Computed values

HSE06 on r2SCAN geometries gives R3m-phase InGaZnO4 doped on the Zn site at Sb/(Sb + Zn) = 11.1 at.% (1.4×10²¹ Sb atoms/cm³) (non-SOC calculation, crystal with distinct Ga and Zn layers, ordered array of charge-neutral dopants, local symmetry C_s, undoped lattice constants from r2SCAN) (remark: this method missed its lab check; another form is close in energy, and other methods may prefer it) a calculated band gap change of the undoped host at the same electron concentration in a jellium background of -0.130 eV, an increase in the absorption threshold energy on adding the same number of electrons to the undoped host in jellium of 1.257 eV, a m*_e,opt of the undoped host at matched carrier density with jellium compensation of 0.443 m0 and a bare plasma frequency ω_p of the dopant-free host with equally many electrons in jellium of 2.06 eV.
hybrid DFT (HSE06) predicts that interstitial H near the interface of nitrided SiO2 on Si(110) (distance to interface 1 = 0.5 Å, in a-SiO2, CN(N) = 1 at q = +1, CN(Si) = 1 at q = -1) (remark: one site in one model; a metastable level; the H stays a proton, with its electrons on the stack's own atoms; this method missed its lab check) has an energy of the 0/-1 charge transition level above the valence-band maximum of silicon of 1.01 eV, a CTL (0/-1) depth below the Si CBM of 0.12 eV, a trap energy E_T − E_V for the 0/-1 transition, with respect to the a-SiO2 valence band of 4.50 eV and a CTL (0/-1) depth below the a-SiO2 CBM of 2.98 eV.
DFT (r2SCAN) predicts that W_Si at the Σ9 (221)[1-10] STGB in fluorite-structured CoSi2 (area per solute atom of 1.27 nm²) (remark: not checked against measurements) has a Rice-Wang ΔW_sep per solute, no solute migration to a better surface site after cleavage (< 0 embrittling) of 1.69 eV, an areal change in separation energy caused by the solute, with no solute rearrangement to other sites on the fracture surface of 0.21 J/m2 and a free-surface segregation energy ΔE_seg^FS in CoSi2, relative to the solute on a substitutional bulk site, with the solute where cleavage leaves it (negative = segregation favored) of 0.83 eV.
vdW-DF2 gives CH3CH2SH on pristine TiC(100) (non-dissociative adsorption, θ = 0.82 nm⁻²) (remark: at best metastable, as a reacted form is lower in r2SCAN+rVV10) a shortest adsorbate–surface S–Ti distance of 2.82 angstrom.